amorphous InGaZnO4, Zn atom (bonded to 4 O; 3.18 Å from the defect) at an O vacancy holding two H (charge 0; as two H on metals; the missing O was bonded to 3 In and 1 Ga; nearest metals Ga at 1.7 Å, In at 2.1 Å, In at 2.3 Å, In at 2.6 Å and Zn at 3.4 Å) by HSE06 on r2SCAN geometries (remark: such values missed their lab check; a learned potential made the glass) => ⁶⁷Zn quadrupolar coupling constant C_Q -16.3 MHz